Crystal & Space group & Method & Formation energy [eV/atom] \\
\hline
trigonal Ba2 Br1 I3 & P-3m1, #164 & r2SCAN-L & -2.11 \\
tetragonal La1 N2 O1 Ta1 & P4mm, #99 & SevenNet-l3i5+D3(BJ) (machine-learned potential) & -2.01 \\